DFT results

The (101̄0) surface plane of hexagonal CaAg₂In [P6₃/mmc] (12.3 Å film) was studied in r2SCAN, where its N(E) within ~0.2 eV of E_F equals 0.447 states/eV per atom.
Within LDA, the (100) surface of YCoGe2 [Cmcm] (4.1 Å film) is found to have a N(E) within ~0.2 eV of E_F of 0.680 states/eV per atom.
A sheet of TiTe2 [R-3m] (2 layers) was studied in HSE06+D3(BJ), where its N(E) within ~0.2 eV of E_F equals 0.298 states/eV per atom.
Within HSE06, orthorhombic Co₄Ni [Immm] is found to have a N(E) within ~0.2 eV of E_F of 0.330 states/eV per atom, a spin polarization near E_F of -33.40 % and a largest on-site spin moment of 2.064 Bohr magnetons.
The (10-11) surface of CoCu6 [R-3m] (10.8 Å film) was studied in PBEsol, where its N(E) within ~0.2 eV of E_F equals 0.515 states/eV per atom, its spin polarization near E_F equals -38.89 % and its largest on-site spin moment equals 1.658 Bohr magnetons.
The (101̄0) surface plane of hexagonal Zr₂PdAl₃ [P6₃/mmc] (4.6 Å film) was studied in HSEsol+SOC, where its N(E) within ~0.2 eV of E_F equals 0.679 states/eV per atom.
Within HSE06, the (112̄0) surface plane of rhombohedral Sc₂PBi [R3m] (7.4 Å film) is found to have a N(E) within ~0.2 eV of E_F of 0.394 states/eV per atom.
Within PBEsol, the (110) surface plane of monoclinic La₃GaO [C2/m] (12.4 Å film) is found to have a N(E) within ~0.2 eV of E_F of 0.932 states/eV per atom.
Within LDA, the (110) surface of Sc5Co2 [C2/c] (10.8 Å film) is found to have a N(E) within ~0.2 eV of E_F of 1.103 states/eV per atom.
monoclinic Mg₂Pd₂Ga₃ [C2/m] was studied in WC, where its N(E) within ~0.2 eV of E_F equals 0.264 states/eV per atom.
Within HSE06, the (100) surface of LaAuZn2Si [Imm2] (12.7 Å film) is found to have a N(E) within ~0.2 eV of E_F of 0.370 states/eV per atom.
A sheet of monoclinic Hf₂TaS₄Se₂ [C2/m] (3 layers) was studied in rVV10, where its N(E) within ~0.2 eV of E_F equals 0.361 states/eV per atom.
The (010) surface plane of monoclinic Ag₅BiTe₆ [C2/m] (18.6 Å film) was studied in PBEsol, where its N(E) within ~0.2 eV of E_F equals 0.558 states/eV per atom.
Within PBEsol, the (110) surface plane of cubic MgZrRuRh [F4̄3m] (4.5 Å film) is found to have a N(E) within ~0.2 eV of E_F of 1.130 states/eV per atom.
Within vdW-DF-cx, the (001) surface plane of rocksalt indium(II) selenide (14.5 Å film) is found to have a N(E) within ~0.2 eV of E_F of 0.452 states/eV per atom.
Within r2SCAN, the (110) surface plane of tetragonal Ti₅RuFe₄ [P4/mmm] (6.3 Å film) (remark: doubtful) is found to have a N(E) within ~0.2 eV of E_F of 0.859 states/eV per atom, a spin polarization near E_F of -23.04 % and a largest on-site spin moment of 2.502 Bohr magnetons.